First-principles data

hexagonal La2O3 (space group P-3m1), Cu on La's site, in its lowest form at each charge / HSE06 (remark: not checked against measurements) / formation energy relative to the unstrained crystal at -1.5% hydrostatic volume strain, defect charge 0 -52 meV / formation energy relative to the unstrained crystal at +1.5% hydrostatic volume strain, defect charge 0 32 meV / E_form(ε_biax = -2%) − E_form(ε_biax = 0), (001) plane, q = 0 35 meV / E_form(ε_biax = +2%) − E_form(ε_biax = 0), (001) plane, q = 0 -147 meV / formation enthalpy change of the defect in charge state 0 with uniaxial loading along [100] to -1% strain, preferred orientation -14 meV / formation enthalpy change of the defect in charge state 0 with uniaxial loading along [100] to +1% strain, preferred orientation -41 meV
gas-phase ion-pair formation e⁻ + SiH2Me → SiHMe⁺ + H⁻ + e⁻ / ωB97M-V//ωB97X-D3(BJ) (remark: not checked against measurements) / thermochemical reaction threshold ΔE(0 K) 10.29 eV